DFT results

Calculations on In_Zn at the 180° (21-30) domain wall in wurtzite ZnO (IDB* domain wall, kink-to-kink distance 2½ cells, step carried by the kinks already present, charge state q = +1, planar defect density of 1 per 89 Å² of wall) with LDA on r²SCAN+rVV10 geometries (remark: not checked against measurements; uncorrected for its images' field, which can attract the wall) yield a domain-wall binding energy of the defect (positive = bound) of 0.029 eV and an abs(E_domain 1 − E_domain 2) of the defect of 0.001 eV.
With HSE06 on r²SCAN+rVV10 geometries, we obtain for substitutional Fe_Hf defect at the (010) 180° domain wall of Pca2_1 Hf0.5Zr0.5O2 (wall: locally Pbca with tetragonal pattern reversed and polar layers in register, cation order: alternating planes along c, charge: -1, defect position: (0, 0, 0) in nonpolar parent cell, wall area per defect: 53 Å²) (remark: not checked against measurements; uncorrected for its images' field, which can attract the wall) a domain-wall binding energy of the defect (positive = bound) of 0.003 eV and an abs(E_domain 1 − E_domain 2) of the defect of 0.000 eV.
With LDA on r²SCAN+rVV10 geometries, we obtain for the iron–oxygen vacancy pair (Fe on the Ti site) located at the 180° (100) domain boundary in tetragonal BaTiO3 (clamped in a and b to SrTiO3, in the +1 charge state, at (0.5, 0.5, 0.5) and (0.5, 0.5, 0) of the paraelectric parent's unit cell, with 65 Å² of domain wall per defect) (remark: not checked against measurements; one structure has almost no gap; the spin state differs between the structures; the defect partly reverses its neighbours; uncorrected for its images' field, which can attract the wall) a domain-wall binding energy of the defect (positive = bound) of 0.022 eV and an abs(E_domain 1 − E_domain 2) of the defect of 0.052 eV.